With DFT (PBEsol), we obtain for S2 Se2 Sn1 Zr1 (Cc) a mean nearest-neighbour (NN) distance of selenium for a coordination number of 3 of 2.710 Å.